[DFT (r2SCAN)] Co3Ni7 (C2/m): crystal density = 9.21 g/cm³, energy relative to competing phases = 18 meV/atom, cohesive energy of the solid = 4.67 eV/atom, Fermi-level density of states = 0.89 per eV per atom
[DFT (r2SCAN)] Gd3LuGe4O14 (R-3m): crystal density = 7.81 g/cm³, energy relative to competing phases = 8 meV/atom, cohesive energy of the solid = 6.05 eV/atom
[DFT (r2SCAN)] Ta13Nb2 (P42/mnm): crystal density = 15.20 g/cm³, energy relative to competing phases = 10 meV/atom, cohesive energy of the solid = 7.75 eV/atom, Fermi-level density of states = 0.73 per eV per atom
[DFT (r2SCAN)] LuCo2Al3 (P6/mmm): crystal density = 6.79 g/cm³, energy relative to competing phases = 100 meV/atom, cohesive energy of the solid = 4.52 eV/atom, Fermi-level density of states = 0.52 per eV per atom
[DFT (r2SCAN)] Cr3MnB8 (Pm): crystal density = 5.32 g/cm³, energy relative to competing phases = 47 meV/atom, cohesive energy of the solid = 5.58 eV/atom, Fermi-level density of states = 0.34 per eV per atom
[DFT (r2SCAN)] Na5Pr4Ge4O16F (I-4): crystal density = 4.92 g/cm³, energy relative to competing phases = 2 meV/atom
[DFT (PBEsol)] NaBa4Be2Ti2B6O18Cl3 (P42nm): crystal density = 3.70 g/cm³
[DFT (r2SCAN)] Ba2C12HF (P-6m2): crystal density = 3.98 g/cm³, energy relative to competing phases = 7 meV/atom, cohesive energy of the solid = 6.68 eV/atom, Fermi-level density of states = 0.18 per eV per atom